First-principles data

We ran r2SCAN on In on Ir's site in amorphous Ir45Ta55 (mean over sites) (remark: this method missed its lab check; a learned potential made the glass; some hops end in hardly any well; only 2 sites gave a value; sites were chosen for an easy hop of the host's atom) and found that its E$_{a}$(vacancy hop) − E$_{a}$(Ir self-hop), from barrier difference minus vacancy binding is -0.60 eV.